DFT results

Within LC-ωPBE-D3(BJ)/SMD//B3LYP-D4, H₃O⁺-promoted acid hydrolysis of the B–O bond of the B(OH)₂–OSi(OH)₃ cluster in water (model of borosilicate glass) (4 added explicit waters, c(etchant) = 1 mol/L, along the associative path) (remark: this method missed its lab check; probably too high, as the hydronium must stay beside the bond) is found to have a largest free energy barrier at 25 °C measured from the reactants or any preceding minimum of 65.8 kJ mol⁻¹ and a log10 k (Eyring, per bond, k in s⁻¹, 25 °C, 1 M etchant) of 1.3. Within HSE06 on r2SCAN geometries, an O atom (bonded to 2 Ga and 1 Zn; 2.69 Å from the defect) at interstitial H (charge -1; as H on metal; nearest metals Ga at 1.5 Å, Ga at 2.5 Å, Ga at 2.8 Å, Ga at 3.0 Å and Ga at 3.1 Å) in a-Ga-Zn-O (cation ratio Ga:Zn = 2:1) (remark: such values missed their lab check; a learned potential made the glass; usually not the lowest form at this charge) is found to have a ¹⁷O QCC (C_Q) of 5.15 MHz.